DFT results

compound; symmetry; method; result
Ag8InGa4; C2/m; DFT-r2SCAN; "electrons per atom (filled shells, Ag 4d) 9.8; band centre from the Fermi level (filled shells, Ag 4d) -5.26 eV; electrons per atom (filled shells, In 5s) 1.2; band centre from the Fermi level (filled shells, In 5s) -5.94 eV; electrons per atom (filled shells, In 5p) 2.3; band centre from the Fermi level (filled shells, In 5p) -3.91 eV"
C4H6Cl4N2Zr; P21/c; r2SCAN+rVV10; "electrons per atom (filled shells, Zr 4d) 2.0; band centre from the valence band top (filled shells, Zr 4d) -2.24 eV; electrons per atom (filled shells, C 2p) 2.7; band centre from the valence band top (filled shells, C 2p) -4.36 eV; electrons per atom (filled shells, N 2p) 3.6; band centre from the valence band top (filled shells, N 2p) -3.36 eV"
La2BC; C2/m; r2SCAN+rVV10; "electrons per atom (filled shells, La 5d) 1.9; band centre from the Fermi level (filled shells, La 5d) -2.03 eV; electrons per atom (filled shells, La 4f) 0.2; band centre from the Fermi level (filled shells, La 4f) -1.92 eV; electrons per atom (filled shells, B 2p) 2.3; electrons per atom (filled shells, C 2p) 3.1"
AcBeBrF4; C2/m; DFT-r2SCAN; "electrons per atom (filled shells, Ac 6d) 0.9; band centre from the valence band top (filled shells, Ac 6d) -4.36 eV; electrons per atom (filled shells, Ac 5f) 0.4; band centre from the valence band top (filled shells, Ac 5f) -3.95 eV; electrons per atom (filled shells, Br 4p) 5.3; band centre from the valence band top (filled shells, Br 4p) -1.27 eV"